Simulation summary

Within r2SCAN, amorphous gallium zinc oxide (Ga:Zn = 1:1 in atomic ratio) with interstitial hydrogen (mean across O sites with 4 Zn in the first coordination shell) (remark: a learned potential made the glass; not checked against measurements) is found to have an E − ⟨E⟩ over O sites at q = +1 of -0.16 eV.
Substitutional phosphorus on the antimony site in zinc-blende AlSb (electrically neutral) was studied in r²SCAN + T-matrix and Boltzmann transport (remark: this method missed its lab check), where its phononic thermal conductivity at room temperature with 1 × 10¹⁷ defects per cubic centimeter equals 62.6 W/m·K, its k_L (300 K, defect conc. 1e18 cm⁻³) equals 61.2 W/m·K, its 300 K lattice thermal conductivity at a defect density of 1E19 cm-3 equals 52.1 W/m·K, its lattice thermal conductivity (LTC) with 1 × 10^20 defects/cm^3 at room temperature equals 30.9 W/m·K and its κ_L at room temperature with 1 × 10²¹ defects/cm³ equals 12.3 W/m·K.
(diethylamino)trimethylsilane adsorbed on SiOCH, modeled as methylated amorphous SiO2 with 2.8 Si-CH3 and 1.4 OH per nm² (supercell area of 1.45 nm²) was studied in HSE06-D3(BJ)//r²SCAN+rVV10 (remark: not checked against measurements; one patch of a glass that a learned potential made; the slab may have a lower form), where its energy of molecular adsorption, with negative values meaning bound equals -0.93 eV.
Within transition-state theory on rev-vdW-DF2//r²SCAN+rVV10, the reaction Ga(CH3)3(g) → Ga(CH3)2* + CH3* (dissociative adsorption; Ga(CH3)2 goes to the N atom and CH3 to the Ga atom) at two bonded surface atoms (bare Ga and bare N) on clean GaN(10-10) with one In atom substituted at the nearest same-type surface site not bonded to the reaction site (surface supercell of 1.32 nm²) (remark: r2SCAN+rVV10 missed its lab check on barriers) is found to have a lg(r/s⁻¹) per free surface site, gas → TS, 1 Torr, 1100 °C of 4.0.
The reaction La-O + H2O → La-OH + H-O of one molecule with one La-O bond in non-crystalline LaAlO3 (one representative site: d(La–O) = 2.5 Å, attacked La neighbors 8 O, leaving O neighbors 1 Al + 3 La, ∠La–O–X = 92°, 98°, 104° from this bond) was studied in r²SCAN+rVV10 (remark: a learned potential made the glass; other bonds change too), where its zero-point contribution to the precursor-state energy (referenced to the gas-phase molecule and pristine glass) equals 0.11 eV.
Substitutional germanium on the tungsten site in 2H-WS2 (P6_3/mmc) was studied in r²SCAN+rVV10 (remark: this charge state isn't settled), where its Ge–S nearest-neighbour bond length for charge 0 equals 2.41 Å and its displacement of Ge from the lattice site in charge state 0 equals 0.03 Å.
the gas-phase reaction RuO4 + HOSiH2OSiH2OH → RuO3(OSiH2OSiH2OH)(OH) (path: proton relay through the neighboring OH; second reactant: a molecular model of a pair of neighbouring silanols; surface modeled: silica) was studied in ωB97M-V//ωB97X-D3(BJ), where its Eckart transmission coefficient for the highest-energy transition state at 100 °C equals 1.5, its Eckart transmission coefficient for the highest-energy transition state at 200 °C equals 1.3, its Eckart transmission coefficient for the highest-energy transition state at 300 °C equals 1.2 and its Eckart transmission coefficient for the highest-energy transition state at 400 °C equals 1.1.
Within HSE06, interstitial H near the interface of SiO2 on Si0.5Ge0.5(001) strained to Si (8.4 Å into the Si0.5Ge0.5 from interface 1, bonded to 1 Ge + 1 Si at charge +1, bonded to 1 Si at charge -1) (remark: one site in one model; shallow levels aren't counted) is found to have a charge state with minimum formation energy at the Si0.5Ge0.5 VBM of 1 e and a stable defect charge state at E_F = E_C of Si0.5Ge0.5 of -1 e.
the third intermediate in the aqueous cleavage of the Si-N bond of Si(NHSiH3)F2-NHSiH3 (a cluster model of silicon nitride) by HF with H3O⁺ (3 further explicit waters, etchant at 1 mol/L, its parts already together, associative path; at this point: adduct) was studied in ωB97M-V/SMD//B3LYP-D4, where its Wiberg bond order (WBO) of the silicon–nitrogen bond to the leaving group equals 0.59, its IAO atomic charge at the Si centre equals 1.99 e and its IAO charge on the leaving N equals -0.99 e.
a single adatom of W on a one-layer-thick MoS2 sheet was studied in rev-vdW-DF2 (remark: the same calculation in r2SCAN+rVV10 missed its lab check on metal adatoms; the adatom is metastable, as it's lower once it enters or rearranges the surface), where its E_b of the adatom relative to the free atom (negative = bound) equals -2.299 eV.
Within r2SCAN, cubic W (Im-3m) (fully relaxed (001)[100] shear deformation) is found to have a lowest Christoffel eigenvalue ρv² over all propagation directions at 23.7% shear strain of 6.6 GPa.
One HCl molecule in fluorosilicate glass (SiOF) with 7% F (modelled as Si36F8O68) (at one cell's bottleneck, in a ring of 8 Si and 8 O atoms, centred 2.35 Å from the nearest atom of the undisturbed glass, closest contact H to O 1.61 Å) was studied in r²SCAN+rVV10 (remark: not checked against measurements; the glass is a bond-switching model), where its permeation barrier (highest point on the lowest-barrier path through the glass, relative to the free gas) equals 0.42 eV, its E_a for diffusion (highest transition state on the easiest route through the glass vs. the most stable site) equals 0.85 eV and its ZPE correction to the permeation barrier equals 0.06 eV.